Computed values

When CaTiPd2 (No. 123) (in the CaTiNi2 lattice) is calculated with PBEsol+SOC, the DOS within ~0.2 eV of EF is 0.910 states/eV per atom.